Simulation summary

Si(100)-(2×1), with one H on each dimer atom versus methylated amorphous SiO2 (a model of SiOCH), with 2.8 Si-CH3 and 1.4 OH per nm², initial uptake of SiH2I2 after the inhibitor (dimethylamino)trimethylsilane (100 Pa; a layer with a one-molecule gap in each cell wherever it stays, which leaves SiOCH with none), precursor partial pressure 10 Pa by transition-state theory on ωB97M-V//r2SCAN+rVV10 (no better than guessing on published processes) (remark: r2SCAN+rVV10 missed its lab check on sticking probabilities; first steps on ideal surfaces, not a film's selectivity; one patch of a glass that a learned potential made; the limits are for a further step that takes 1 s or no time; the slab may have a lower form; this approach missed its lab check on selectivity; uptake on H-terminated Si is rough) -> lower limit of log10 of the uptake rate on H-terminated Si over that on SiOCH (250 °C) -7.0, lower limit of log10 of the uptake rate on H-terminated Si over that on SiOCH (400 °C) -5.0, lower limit of log10 of the uptake rate on H-terminated Si over that on SiOCH (550 °C) -3.8, upper limit of log10 of the uptake rate on H-terminated Si over that on SiOCH (250 °C) -5.5, upper limit of log10 of the uptake rate on H-terminated Si over that on SiOCH (400 °C) -3.9, upper limit of log10 of the uptake rate on H-terminated Si over that on SiOCH (550 °C) -2.8